Computed values

Compound  Space group  Method  Density [g cm⁻³]
AuIn2Ga2  #127  r2SCAN  8.82